Simulation summary

With DFT-r2SCAN, we obtain for K migration by the vacancy mechanism in Al3Sc in Pm-3m (on Al's site, paired with a vacancy of Al) a q_Bader(K) at the transition state of 0.47 e, a magnetic moment of K at the transition state of 0 μB, a relaxation volume at the saddle point of 23.0 Å3, a shortest K-Sc interatomic distance at the saddle point of 2.93 Å and a shortest K-Al interatomic distance at the saddle point of 2.98 Å.